First-principles data

## interstitial O in a non-crystalline In-Ga-Zn mixed oxide (In:Ga:Zn = 2:3:1 by moles of metal), average over sites
HSE06 + transition-state theory with r2SCAN prefactors results
remark: a learned potential made the glass; not checked against measurements; it may sooner change its charge at most sites; a lower hop is often missed
log₁₀ of the minimum-barrier O–O bond-hopping rate to another pair of O (per s), charge 0, at 100 °C: -6.5
log₁₀ of the minimum-barrier O–O bond-hopping rate to another pair of O (per s), charge 0, at 250 °C: -0.9
log₁₀ of the minimum-barrier O–O bond-hopping rate to another pair of O (per s), charge 0, at 400 °C: 2.2

## MgF₂(110) surface, ligand transfer F* + SiHCl(CH3)2 → H* + SiFCl(CH3)2, which hands H to a top Mg atom (originally bonded to 5 F), 1.58 nm² slab cell
r2SCAN+rVV10 results
remark: not checked against measurements; the ligand ends on another atom
energy change of reaction, separated reactants to products after desorption: 0.96 eV
energy to desorb the gaseous product: 0.39 eV

## (101) surface of α-cristobalite SiO₂ with 4.9 fluorine atoms per square nanometer, etch step (*O)SiF3 + CF3(g) → *O• + SiF3(CF3)(g) (CF3• breaking the last Si-O back bond, from the Si side; once the site has reacted with 2 HF), A_cell = 1.63 nm²
r2SCAN+rVV10 results
remark: not checked against measurements
reactant adsorption energy (negative if bound): -0.18 eV
ΣE(isolated products) − ΣE(isolated reactants): 2.65 eV
ΔE_rxn from isolated reactants to adsorbed products (before desorption): 2.21 eV
E_des of the gaseous product: 0.44 eV

## InGaZnO₄ (amorphous), Zn atom (bonded to 4 O and 1 H; to 5 O without the defect; 1.77 Å from the defect) at an O vacancy holding one H (charge -1; as H on metal; the missing O was bonded to 2 In and 1 Zn; nearest metals In at 1.8 Å, In at 1.9 Å, Zn at 2.2 Å, Ga at 2.8 Å and Ga at 3.0 Å)
LAK on r2SCAN geometries results
remark: such values missed their lab check; a learned potential made the glass; the structure isn't a minimum in HSE06; it may ionize in a larger cell; metals trap two of the electrons, and in HSE06 such forms are almost never as stable as charge +1
⁶⁷Zn quadrupolar coupling constant C_Q: 23.5 MHz

## 2H-MoS2 (P63/mmc), C on S's site next to Cl on S's site, 2H polytype, at the measured lattice, charge +1, C3v symmetry, local vibrational mode: the highest of 2
PBEsol results
harmonic wavenumber: 628 cm⁻¹

## interstitial H in amorphous In-Sn-Zn oxide (In:Sn:Zn = 4:1:1), charge -1, as a hydroxyl whose O is bonded to In at 2.14 Å, In at 2.19 Å, In at 2.29 Å, with the next O 1.7 Å from H
r2SCAN results
remark: a learned potential made the glass; this method's wavenumbers just missed their lab check
harmonic vibrational frequency of the O-H stretch: 3250 cm⁻¹
length of the O–H bond: 0.987 Å
Bader charge of H: 0.59 e

## TiB2 (P6/mmm), La migration by the vacancy mechanism, on Ti's site, paired with a vacancy of Ti
r2SCAN results
remark: not checked against measurements; activation energies built on it missed their lab check
activation energy for migration within the (001) plane: 5.81 eV
upper bound on the 3D migration barrier: 8.27 eV
highest saddle-point energy for solute jumps, relative to the most stable solute–vacancy pair: 2.26 eV

## wurtzite AlN (P6₃mc, #186), Be-Ge pair (Be_Al–Ge_Al), charge +1, spin 1/2, about C1 symmetry, nucleus: Al with 4 N at 1.86 to 1.90 Å, 1.89 Å from the atom with the most spin
HSE06 results
e²qQ/h of ²⁷Al: 4.78 MHz
η_Q: 0.41
local spin population from Voronoi analysis: -0.002 electrons
s contribution to the site's PAW-sphere spin magnetisation: -0.003 electrons
spin-up minus spin-down p occupation in the atom's PAW sphere: -0.005 electrons
d-projected spin magnetization within the atom's PAW sphere: 0.004 electrons